* C-containing Si(001) at +0.5% strain in equilibrium with a reservoir of Bi at Δμ = −0.35 eV: VASP (PBE) surface formation energy 0.835 J/m², mean surface stress τ -0.914 N/m, distance from a phase boundary 0.28 eV, E_segr 0.0405 eV